Simulation summary

antipolar Pbca HfO2 (001) slab in vacuum (6 cation layers), H2O adsorbed on both surfaces at 2 per 52 Å² each, indexed to lattice parameters 10.0, 5.2 and 5.0 Å by PBEsol on r²SCAN+rVV10 geometries (remark: the same calculation in r2SCAN+rVV10 missed its lab check) -> specific surface energy (mean of both faces, relative to the crystal and free H2O at 0 K) 0.72 J/m2, ΔE_ads per H2O vs. the bare slab (exothermic if negative) -1.701 eV
freestanding (110)-oriented cubic Fm-3m ZrO2 thin film with a thickness of 3 cation layers, adsorbate-free, no symmetry breaking allowed by LDA on r²SCAN+rVV10 geometries (remark: not checked against measurements; keeps its phase only while its symmetry is held) -> specific surface energy (mean of both faces) 1.97 J/m2, energy difference E − E_m (m: bulk monoclinic P21/c phase) 1590.8 meV per cation, magnitude of the vacuum potential step across the slab 0.00 eV
a free-standing (110) film of 8 cation layers cut from polar orthorhombic (Pca21) Hf0.5Zr0.5O2, polar axis c, Hf and Zr in alternate planes, with 1 × (3 O replaced by 2 N) on each face per 37 Å² cell by r²SCAN+rVV10 (remark: not checked against measurements) -> specific surface energy (mean of both faces, relative to the crystal and free NH3 and H2O at 0 K) 3.97 J/m2, E_rel w.r.t. bulk monoclinic P21/c, NH3(g) and H2O(g) at 0 K 1180.3 meV per cation, parent-crystal ΔE vs. bulk monoclinic (P21/c) 39.3 meV per cation, total energy change from the clean film per replacement of 3 O by 2 N, with NH3 uptake and H2O release (exothermic if negative) 4.618 eV, magnitude of the vacuum potential step across the slab 0.35 eV, IE shift vs. bare film (from bulk E_v, avg. of both faces) -0.32 eV